Simulation summary

crystal; system; functional; remark; ⁶⁹Ga isotropic hyperfine coupling [MHz]; anisotropic part (A∥ − a_iso)/2 of the ⁶⁹Ga hyperfine interaction [MHz]
α-gallium mononitride; Mn–Ca complex (Mn_Ga–Ca_Ga), charge -1, spin 2, about Cs symmetry, nucleus: Ga with 4 N at 1.94 to 1.95 Å, 3.14 Å from the atom with the most spin, mean of 2 alike; PBEsol on HSE06 geometries; the isotropic part lacks core polarization; 18.4; 0.94